At the r2SCAN + dilute-defect thermodynamics with r2SCAN vibrations level, a Cu-on-Al antisite in Cu$_{2}$Al$_{3}$ in P$\bar{3}$m1, No. 164 (site of multiplicity 2 and symmetry 3m.) (remark: not checked against measurements) shows a log10 of the equilibrium defect site fraction (per lattice site) at 400 °C, on-stoichiometry of -2.8, a lg c$_{d}$ at thermal equilibrium, 400 °C, +0.2 at.% Al off stoichiometry, c$_{d}$ per lattice site of -3.0 and a lg c$_{d}$ at thermal equilibrium, 400 °C, +0.2 at.% Cu off stoichiometry, c$_{d}$ per lattice site of -2.7.

At the r2SCAN + dilute-defect thermodynamics with r2SCAN vibrations level, a Rh-on-Si antisite in RhSi in Pnma, No. 62 (remark: not checked against measurements) shows a log10 of the equilibrium defect site fraction (per lattice site) at 400 °C, on-stoichiometry of -22.3, a lg c$_{d}$ at thermal equilibrium, 400 °C, +0.2 at.% Rh off stoichiometry, c$_{d}$ per lattice site of -2.7 and a lg c$_{d}$ at thermal equilibrium, 400 °C, +0.2 at.% Si off stoichiometry, c$_{d}$ per lattice site of -40.0.

At the r2SCAN + dilute-defect thermodynamics with r2SCAN vibrations level, an Al-site vacancy in Al$_{3}$Li in Pm$\bar{3}$m, No. 221 (remark: this method missed its lab check on diffusion in compounds) shows a log10 of the equilibrium defect site fraction (per lattice site) at 400 °C, on-stoichiometry of -7.0, a lg c$_{d}$ at thermal equilibrium, 400 °C, +0.2 at.% Al off stoichiometry, c$_{d}$ per lattice site of -7.0 and a lg c$_{d}$ at thermal equilibrium, 400 °C, +0.2 at.% Li off stoichiometry, c$_{d}$ per lattice site of -7.0.

According to r2SCAN + dilute-defect thermodynamics with r2SCAN vibrations, interstitial Al in Al in Fm-3m (Al-Al dumbbell on Al's site, oriented about ⟨100⟩) (remark: not checked against measurements) has a base-10 logarithm of the equilibrium number of defects per lattice site at 400 °C of -20.4.

According to PBEsol + dilute-defect thermodynamics with r2SCAN vibrations, a Si-on-Nb antisite in NbSi$_{2}$ in P6$_{2}$22, No. 180 (remark: not checked against measurements) has a log10 of the equilibrium defect site fraction (per lattice site) at 400 °C, on-stoichiometry of -22.5, a lg c$_{d}$ at thermal equilibrium, 400 °C, +0.2 at.% Nb off stoichiometry, c$_{d}$ per lattice site of -43.1 and a lg c$_{d}$ at thermal equilibrium, 400 °C, +0.2 at.% Si off stoichiometry, c$_{d}$ per lattice site of -2.7.

At the RPBE + dilute-defect thermodynamics with r2SCAN vibrations level, a native Si interstitial in Rh$_{2}$Si in Pnma, No. 62 (Si-Rh dumbbell on Rh's site, lowest such form found) (remark: not checked against measurements) shows a log10 of the equilibrium defect site fraction (per lattice site) at 400 °C, on-stoichiometry of -24.0, a lg c$_{d}$ at thermal equilibrium, 400 °C, +0.2 at.% Rh off stoichiometry, c$_{d}$ per lattice site of -28.9 and a lg c$_{d}$ at thermal equilibrium, 400 °C, +0.2 at.% Si off stoichiometry, c$_{d}$ per lattice site of -14.7.

According to RPBE + dilute-defect thermodynamics with r2SCAN vibrations, a Mo-on-Al antisite in Mo$_{3}$Al in Pm$\bar{3}$n, No. 223 (remark: not checked against measurements) has a log10 of the equilibrium defect site fraction (per lattice site) at 400 °C, on-stoichiometry of -8.4, a lg c$_{d}$ at thermal equilibrium, 400 °C, +0.2 at.% Al off stoichiometry, c$_{d}$ per lattice site of -14.2 and a lg c$_{d}$ at thermal equilibrium, 400 °C, +0.2 at.% Mo off stoichiometry, c$_{d}$ per lattice site of -2.7.

At the PBEsol + dilute-defect thermodynamics with r2SCAN vibrations level, a native Zr interstitial in Al$_{3}$Zr in Pm$\bar{3}$m, No. 221 (in an open site, not as a dumbbell, lowest such form found) (remark: not checked against measurements) shows a log10 of the equilibrium defect site fraction (per lattice site) at 400 °C, on-stoichiometry of -25.4, a lg c$_{d}$ at thermal equilibrium, 400 °C, +0.2 at.% Al off stoichiometry, c$_{d}$ per lattice site of -28.7 and a lg c$_{d}$ at thermal equilibrium, 400 °C, +0.2 at.% Zr off stoichiometry, c$_{d}$ per lattice site of -22.7.

According to RPBE + dilute-defect thermodynamics with r2SCAN vibrations, an Os-site vacancy in Os$_{2}$Al$_{3}$ in I4/mmm, No. 139 (remark: the same calculation in r2SCAN missed its lab check on diffusion in compounds; uses lower magnetic states in which it wasn't relaxed) has a log10 of the equilibrium defect site fraction (per lattice site) at 400 °C, on-stoichiometry of -12.3, a lg c$_{d}$ at thermal equilibrium, 400 °C, +0.2 at.% Al off stoichiometry, c$_{d}$ per lattice site of -7.6 and a lg c$_{d}$ at thermal equilibrium, 400 °C, +0.2 at.% Os off stoichiometry, c$_{d}$ per lattice site of -16.9.

According to PBEsol + dilute-defect thermodynamics with r2SCAN vibrations, an Al-on-Ir antisite in IrAl in Pm$\bar{3}$m, No. 221 (remark: not checked against measurements; pairs of vacancies form at almost no cost in this crystal) has a log10 of the equilibrium defect site fraction (per lattice site) at 400 °C, on-stoichiometry of -22.9, a lg c$_{d}$ at thermal equilibrium, 400 °C, +0.2 at.% Al off stoichiometry, c$_{d}$ per lattice site of -21.5 and a lg c$_{d}$ at thermal equilibrium, 400 °C, +0.2 at.% Ir off stoichiometry, c$_{d}$ per lattice site of -24.2.

According to PBEsol + dilute-defect thermodynamics with r2SCAN vibrations, a La-on-Si antisite in LaSi$_{2}$ in I4$_{1}$/amd, No. 141 (remark: not checked against measurements) has a log10 of the equilibrium defect site fraction (per lattice site) at 400 °C, on-stoichiometry of -39.5, a lg c$_{d}$ at thermal equilibrium, 400 °C, +0.2 at.% La off stoichiometry, c$_{d}$ per lattice site of -23.9 and a lg c$_{d}$ at thermal equilibrium, 400 °C, +0.2 at.% Si off stoichiometry, c$_{d}$ per lattice site of -44.9.

At the PBEsol + dilute-defect thermodynamics with r2SCAN vibrations level, an Al-on-Ca antisite in Al$_{4}$Ca in I4/mmm, No. 139 (remark: not checked against measurements) shows a log10 of the equilibrium defect site fraction (per lattice site) at 400 °C, on-stoichiometry of -4.9, a lg c$_{d}$ at thermal equilibrium, 400 °C, +0.2 at.% Al off stoichiometry, c$_{d}$ per lattice site of -2.7 and a lg c$_{d}$ at thermal equilibrium, 400 °C, +0.2 at.% Ca off stoichiometry, c$_{d}$ per lattice site of -15.7.

According to r2SCAN + dilute-defect thermodynamics with r2SCAN vibrations, a native Ni interstitial in Al$_{3}$Ni in Pnma, No. 62 (in an open site, not as a dumbbell, lowest such form found) (remark: not checked against measurements) has a log10 of the equilibrium defect site fraction (per lattice site) at 400 °C, on-stoichiometry of -8.5, a lg c$_{d}$ at thermal equilibrium, 400 °C, +0.2 at.% Al off stoichiometry, c$_{d}$ per lattice site of -13.6 and a lg c$_{d}$ at thermal equilibrium, 400 °C, +0.2 at.% Ni off stoichiometry, c$_{d}$ per lattice site of -4.6.

According to RPBE + dilute-defect thermodynamics with r2SCAN vibrations, a Ca-site vacancy in CaSi in Cmcm, No. 63 (remark: the same calculation in r2SCAN missed its lab check on diffusion in compounds) has a log10 of the equilibrium defect site fraction (per lattice site) at 400 °C, on-stoichiometry of -8.7, a lg c$_{d}$ at thermal equilibrium, 400 °C, +0.2 at.% Ca off stoichiometry, c$_{d}$ per lattice site of -15.0 and a lg c$_{d}$ at thermal equilibrium, 400 °C, +0.2 at.% Si off stoichiometry, c$_{d}$ per lattice site of -3.5.

At the RPBE + dilute-defect thermodynamics with r2SCAN vibrations level, Al on Zr's site in Zr4Al3 in P6/mmm (site of multiplicity 2 and symmetry 6mm) (remark: not checked against measurements) shows a log10 of the equilibrium defect site fraction (per lattice site) at 400 °C, on-stoichiometry of -10.2, a lg c$_{d}$ at thermal equilibrium, 400 °C, +0.2 at.% Al off stoichiometry, c$_{d}$ per lattice site of -3.3 and a lg c$_{d}$ at thermal equilibrium, 400 °C, +0.2 at.% Zr off stoichiometry, c$_{d}$ per lattice site of -17.1.

At the r2SCAN + dilute-defect thermodynamics with r2SCAN vibrations level, Si vacancy in Ni2Si in Pnma (remark: this method missed its lab check on diffusion in compounds) shows a log10 of the equilibrium defect site fraction (per lattice site) at 400 °C, on-stoichiometry of -8.2, a lg c$_{d}$ at thermal equilibrium, 400 °C, +0.2 at.% Ni off stoichiometry, c$_{d}$ per lattice site of -5.3 and a lg c$_{d}$ at thermal equilibrium, 400 °C, +0.2 at.% Si off stoichiometry, c$_{d}$ per lattice site of -16.9.